At the PBE0-D3(BJ)/SMD//B3LYP-D4 level, the aqueous cleavage of the Si-O bond of SiF-O at a corner of the prism Si6O9, on the edge between its two triangles, whose other corners bear H (a cluster model of SiO2) by HF (3 further explicit waters, etchant at 1 mol/L, associative path) (remark: this method missed its lab check; in ωB97M-V/SMD it lies below a neighboring minimum, so is no barrier from that side) shows a Gibbs free energy of TS3 (H transfer) relative to the separated reactants at 25 °C of 53.7 kJ mol⁻¹.
According to r2SCAN-D4/SMD//B3LYP-D4, Si–N bond rupture upon H3PO4 attack on the silicon nitride model compound SiF3-NHSiH3 in aqueous media (2 further explicit waters, etchant at 1 mol/L, associative path) (remark: this method missed its lab check; no saddle was found, so a constrained structure stands in for it) has a relative Gibbs energy of TS3 (Si-N scission, 25 °C, separated reactants = 0) of 9.6 kJ mol⁻¹.
According to ωB97M-V/SMD//B3LYP-D4, the aqueous cleavage of the Sn-O bond of Sn(OH)3-OGa(OH)2(H2O) (a cluster model of an oxide of In, Ga, Zn or Sn, such as IGZO or ITO) by oxalic acid (3 further explicit waters, etchant at 1 mol/L, a path on which the metal first binds the new group) (remark: this method missed its lab check; no saddle was found, so a constrained structure stands in for it; includes the metal's uptake of water; the metal may hold too few waters; forms with a further bridge, which can be much lower, were left out) has a relative Gibbs energy of TS3 (Sn-O scission, 25 °C, separated reactants = 0) of -81.7 kJ mol⁻¹.
At the PBE0-D3(BJ)/SMD//B3LYP-D4 level, the aqueous cleavage of the Si-N bond of SiF3-NHSiH3 (a cluster model of silicon nitride) by HF2⁻ with NH4⁺ (3 further explicit waters, etchant at 1 mol/L, its parts already together, associative path) (remark: this method missed its lab check; in ωB97M-V/SMD it lies below a neighboring minimum, so is no barrier from that side) shows a Gibbs free energy of TS3 (Si-O bond formation) relative to the separated reactants at 25 °C of -1.8 kJ mol⁻¹.
At the r2SCAN-D4/SMD//B3LYP-D4 level, the H3PO4-facilitated splitting of the Si–N linkage of Si(NH2)(OH)2-NH2 (a molecular model of silicon nitride) by water in aqueous media (3 further explicit waters, etchant at 1 mol/L, associative path) (remark: this method missed its lab check) shows a relative Gibbs energy of TS3 (Si-N scission, 25 °C, separated reactants = 0) of -43.4 kJ mol⁻¹.
According to ωB97M-V/SMD//B3LYP-D4, the aqueous cleavage of the Si-N bond of SiF3-NHBH2 (a cluster model of SiBN) by H3PO4 (3 further explicit waters, etchant at 1 mol/L, associative path) (remark: this method missed its lab check; in ωB97M-V/SMD it lies below a neighboring minimum, so is no barrier from that side) has a relative Gibbs energy of TS3 (Si-N scission, 25 °C, separated reactants = 0) of 29.7 kJ mol⁻¹.
According to LC-ωPBE-D3(BJ)/SMD//B3LYP-D4, the aqueous cleavage of the Si-N bond of Si(OSiH3)2(NH2)-NHSiH3 (a cluster model of silicon oxynitride) by water (helped by NH3) (3 further explicit waters, etchant at 1 mol/L, associative path) (remark: this method missed its lab check; in ωB97M-V/SMD it lies below a neighboring minimum, so is no barrier from that side) has a Gibbs free energy of TS3 (H transfer) relative to the separated reactants at 25 °C of 2.9 kJ mol⁻¹.
According to ωB97M-V/C-PCM//B3LYP-D4, the aqueous cleavage of the Si-Sb bond of SiH2(OH)-SbH2 (a cluster model of antimony-doped silicon) by HF2⁻ with NH4⁺ (3 further explicit waters, etchant at 1 mol/L, its parts already together, associative path) (remark: this method missed its lab check; in ωB97M-V/SMD it lies below a neighboring minimum, so is no barrier from that side) has a Gibbs free energy of TS3 (H transfer) relative to the separated reactants at 25 °C of 19.2 kJ mol⁻¹.
According to PBE0-D3(BJ)/SMD//B3LYP-D4, the cleavage of the Si–H bond in Si(SiH3)3-H (Si cluster model) by aqueous OH⁻ (2 further explicit waters, etchant at 1 mol/L, associative path) (remark: this method missed its lab check; in ωB97M-V/SMD it lies below a neighboring minimum, so is no barrier from that side) has a Gibbs free energy of TS3 (H transfer) relative to the separated reactants at 25 °C of 43.2 kJ mol⁻¹.
According to LC-ωPBE-D3(BJ)/SMD//B3LYP-D4, the aqueous cleavage of the Sn-O bond of Sn(OH)3-OSn(OH)3 (a cluster model of SnO2) by oxalic acid (3 further explicit waters, etchant at 1 mol/L, a path on which the metal first binds the new group) (remark: this method missed its lab check; no saddle was found, so a constrained structure stands in for it; includes the metal's uptake of water; the metal may hold too few waters; forms with a further bridge, which can be much lower, were left out) has a relative Gibbs energy of TS3 (Sn-O scission, 25 °C, separated reactants = 0) of -93.7 kJ mol⁻¹.
According to LC-ωPBE-D3(BJ)/SMD//B3LYP-D4, the aqueous oxidation of the Ge-Si bond of Ge(OH)3-SiH3 (a cluster model of SiGe) by HO2⁻ (3 further explicit waters, etchant at 1 mol/L, multistep oxidation) (remark: this method missed its lab check) has a relative free energy of the third TS with respect to the separated reactants, Ge-O forms and O-O breaks, 25 °C of 38.0 kJ mol⁻¹.
At the DLPNO-CCSD(T)/CBS//B3LYP-D4 plus ωB97M-V/SMD solvation level, the aqueous cleavage of the Si-O bond of Si(OH)2F-OH by water (3 further explicit waters, in pure water, associative path) (remark: this method missed its lab check; in ωB97M-V/SMD it lies below a neighboring minimum, so is no barrier from that side) shows a Gibbs free energy of TS3 (H transfer) relative to the separated reactants at 25 °C of 51.6 kJ mol⁻¹.
According to PBE0-D3(BJ)/SMD//B3LYP-D4, HBr-induced splitting of In(OH)2(H2O)-PH2 (InP model cluster) at its In–P bond under aqueous conditions (3 further explicit waters, etchant at 1 mol/L, its parts already together, a path on which the metal first binds the new group) (remark: this method missed its lab check; in ωB97M-V/SMD it lies below a neighboring minimum, so is no barrier from that side; includes the metal's uptake of water; the metal may hold too few waters) has a relative Gibbs energy of TS3 (In-P scission, 25 °C, separated reactants = 0) of -20.2 kJ mol⁻¹.
At the ωB97M-V/SMD//B3LYP-D4 level, HF-induced splitting of Si(OH)2F-OSiH3 (SiO2 model cluster) at its Si–O bond under aqueous conditions (4 further explicit waters, etchant at 1 mol/L, associative path) (remark: this method missed its lab check; in ωB97M-V/SMD it lies below a neighboring minimum, so is no barrier from that side) shows a relative Gibbs energy of TS3 (Si-O scission, 25 °C, separated reactants = 0) of 34.4 kJ mol⁻¹.
At the ωB97M-V/C-PCM//B3LYP-D4 level, the aqueous cleavage of the Si-N bond of Si(NH2)3-NH2 (a cluster model of silicon nitride) by F⁻ (4 further explicit waters, etchant at 1 mol/L, associative path) (remark: this method missed its lab check) shows a relative Gibbs energy of TS3 (Si-N scission, 25 °C, separated reactants = 0) of 58.1 kJ mol⁻¹ and a Gibbs free energy of the product complex relative to the separated reactants at 25 °C of -4.5 kJ mol⁻¹.
According to ωB97M-V/SMD//B3LYP-D4, the HF/H3PO4-driven aqueous cleavage of the Si-O bond in the SiO_xN_y model cluster Si(NH2)3-OSiH3 (3 further explicit waters, etchant at 1 mol/L, its parts already together, associative path) (remark: this method missed its lab check; in ωB97M-V/SMD it lies below a neighboring minimum, so is no barrier from that side) has a Gibbs free energy of TS3 (H transfer) relative to the separated reactants at 25 °C of -58.0 kJ mol⁻¹.
At the ωB97M-V/C-PCM//B3LYP-D4 level, the acid hydrolysis of the Si–C bond in Si(OH)3-CH2Si(OH)3 (a cluster model of SiC or SiCO) by H3O⁺ in aqueous solution (3 further explicit waters, etchant at 1 mol/L, dissociative path) (remark: this method missed its lab check; no saddle was found, so a constrained structure stands in for it; probably too high, as the hydronium must stay beside the bond) shows a ΔG‡ of TS3 for Si–O formation with H transfer at 25 °C, measured from the separated reactants of 147.7 kJ mol⁻¹.